Computed values

When Pd8InTe2 (space group C2/m) is calculated with r2SCAN, the D(E_F) with spin-orbit interaction is 0.38 per eV per atom.